First-principles data

Calculations on trigonal palladium disulfide (PdS2) (P-3m1) with vdW-DF-cx yield a calculated monolayer E_g,dir − E_g of 0.25 eV, a monolayer ionization potential of 6.37 eV, a vacuum level offset ΔE_vac between the two sides of an isolated layer of 0.00 eV, a calculated E_g(monolayer) − E_g(bulk) of 1.21 eV and a net magnetic moment per unit area of a freestanding monolayer of 0 μB per nm².
Calculations on monoclinic FeAl3O6 (Pc) with r2SCAN+U yield a largest local moment of 3.90 μB, a J_s of 0.00 T and an E(lowest non-FM order) − E(FM) of -106.4 meV per magnetic atom.
With DFT (PBE), we obtain for cubic Ba2PdWO6 (Fm-3m) a total magnetic moment per atom of 0.0 μ_B/atom.
With DFT (PBE), we obtain for thiospinel Ni2CoS4 (Fd-3m) an E_form of -0.4 eV atom⁻¹.